| Compound | Space group | Case | Method | Remark | Result |
|---|---|---|---|---|---|
| tetragonal scandium palladium antimonide (ScPd6Sb) | P4/mmm, tetragonal | substitutional gallium impurity at the antimony site (Ga_Sb), 1 in 4 | PBEsol | - | density of states within about 0.4 eV of the Fermi level 0.469 states/eV per atom |
| tetragonal ScPd2Ni intermetallic | P4/mmm, tetragonal | neutral antisite nickel on the scandium sublattice (Ni_Sc), 32-atom cell | HSE06 | doubtful: the cells may be in different spin or electronic states, so their differences needn't come from the stated change | density of states within about 0.4 eV of the Fermi level 0.221 states/eV per atom; spin polarisation near the Fermi level -32.78 %; net spin moment of the cell 7.503 μB; largest spin moment on one atom 1.091 μB |